Computed values

MACE-MPA-0 (machine-learned potential) run on Zr2NC in R-3m, no. 166 finished: volume = 12.6 Å³/atom
optB88-vdW run on SnPb2GeSe4 in P4/mmm, no. 123 finished: volume = 28.5 Å³/atom
PET-MAD-S 1.6+D3(BJ) (machine-learned potential) run on InGaSSe in R3m, no. 160 finished: lowest optical phonon at the zone centre (negative if imaginary) = 53.54 cm⁻¹
rev-vdW-DF2 run on tetragonal Pt2Si(101) surface, 13.1 Å film finished: work function = 5.23 eV [lab value: Pt2Si (I4/mmm): work function 5.6 eV (approximate mid-value of reported values)]
DFT (PBE) run on RhPb2 in I4/mcm, (101) surface, 8.9 Å film finished: density of states within about 0.2 eV of the Fermi level = 0.614 states/eV per atom
r2SCAN meta-GGA run on InGaAlP3 in Cm, no. 8, point defect V_P^× (next to 1 Al, 2 Ga and 1 In), under +1.6% of biaxial strain in the (100) plane (on the ordered crystal's own axes), 36-atom cell, from the pure elements (remark: doubtful: it includes the strain energy of another functional's geometry) finished: formation energy = 3.68 eV
DFT-LDA run on W2Re, (001) film, about 13 Å thick ({110} on the underlying cubic axes), with Mo for the outermost W finished: work function = 4.98 eV
r²SCAN+D3(BJ) run on ordered Cd0.5Hg0.5S(100) surface in Pca21, no. 29, 10.8 Å film finished: calculated smallest direct gap = 1.450 eV
r2SCAN meta-GGA run on diamond cubic Si(111) surface, 15.8 Å film, hydrogen-capped finished: calculated smallest direct gap = 1.952 eV [lab value: bulk Si (Fd-3m): smallest direct gap 3.4 eV (300 K)]
DFT (PBE) run on ScTaO4(110) surface in I41md, no. 109, 9.5 Å film finished: calculated smallest direct gap = 3.706 eV
r2SCAN meta-GGA run on Ti in P6/mmm, (0001) surface, 6.5 Å film finished: work function = 3.38 eV [lab value: Ti (hcp, P63/mmc): work function 4.45 eV ((0001) face)]
r2SCAN meta-GGA run on Cd3SeTe2 in Imm2, no. 44 finished: volume = 33.0 Å³/atom
MACE-MPA-0+D3(BJ) (machine-learned potential) run on TiGe2O6 in C2, no. 5 finished: formation energy = -2.26 eV/atom
DFT (PBE) run on AlN in F-43m, no. 216, point defect Ge_Al, 1 in 27 finished: calculated widest gap near the Fermi level = 3.219 eV, calculated gap between filled and empty levels = 0.000 eV [lab value: undoped AlN (zinc blende, F-43m): band gap 5.34 eV (indirect)]
DFT-LDA run on TaNbO5(100) surface in Pmn21, no. 31, 3.8 Å film finished: ionization potential = 7.03 eV
GFN1-xTB (tight binding) run on GaAl5As6 in C2/m, no. 12 (remark: doubtful: it relaxed to a cell whose proportions differ from the given one's by over 8%) finished: volume = 17.2 Å³/atom
r²SCAN+D3(BJ) run on InTeI in P21/c, no. 14, two-dimensional (2D) nanosheet, 1 layer finished: hole mass (harmonic mean over directions) = 1.182 m_e
DFT (PBE) run on Ge2SiN4 in R3m, no. 160, point defect V_Si^× (6-fold site), 28-atom cell, from the pure elements finished: formation energy = 9.35 eV
SevenNet-l3i5 (machine-learned potential) run on PdTe2 in Pa-3, no. 205, point defect Cu_Pd, 1 in 8 finished: substitution energy = 0.89 eV
r2SCAN meta-GGA run on cubic BaCl2 in Fm-3m, (110) surface, 12.9 Å film finished: electron affinity = 0.96 eV
PET-OMat-S (machine-learned potential) run on RuCo3Ni2(110) surface in Pmmm, no. 47, 6.1 Å film finished: surface energy = 2.07 J/m2
r2SCAN meta-GGA run on MgPt2Al in P21 finished: lattice constant a = 4.929 Å, lattice constant b = 4.956 Å, lattice constant c = 4.990 Å, density = 12.04 g/cm³, mean distance to the nearest neighbour = 2.583 Å, β of the conventional cell = 92.45 °
r2SCAN meta-GGA run on Ti2ZrCN2 in I4mm, B substituting for N (next to 2 Ti and 4 Zr), 1 in 10 finished: density of states within about 0.4 eV of the Fermi level = 0.320 states/eV per atom
r2SCAN meta-GGA run on B20 NiSi, point defect Al_Ni, 6.25% Al finished: lattice constant a = 4.502 Å, mean distance from the doped site to its 7 nearest neighbours = 2.525 Å, change in volume per atom = 2.513 %
DFT-LDA run on ScBiSb2Te6 in Pm, no. 6, two-dimensional (2D) nanosheet, 1 layer (remark: doubtful) finished: electron affinity = 4.60 eV
PBE+D3(BJ) run on In4AlP3As2 in P1, no. 1 finished: volume = 25.7 Å³/atom
r2SCAN meta-GGA run on Ga2Al2N2AsP in P2, no. 3, point defect Si_P, 1 in 4 finished: lattice constant a = 5.091 Å, lattice constant b = 4.944 Å, lattice constant c = 4.974 Å, mean distance from the doped site to its 4 nearest neighbours = 2.361 Å, change in volume per atom = 0.415 %
r2SCAN meta-GGA run on TaWMoS6, neutral S vacancy (next to 1 Ta and 2 W) in a sheet, 27-atom cell finished: density of states within about 0.4 eV of the Fermi level = 0.390 states/eV per atom
r²SCAN+SOC run on TaSnS2Se2 in Pm, sheet, 2 layers finished: work function = 5.51 eV
revPBE run on In2NAs in P3m1, (11-20) surface, 7.7 Å film (remark: doubtful: it includes the strain energy of another functional's geometry) finished: surface energy = 0.11 J/m2
r2SCAN meta-GGA run on Na4MgTe2Br2 in I4/mmm (remark: doubtful: it includes the strain energy of another functional's geometry) finished: formation energy = -1.31 eV/atom
DFT (PBE) run on NbVO5 in P2/m finished: formation energy = -2.38 eV/atom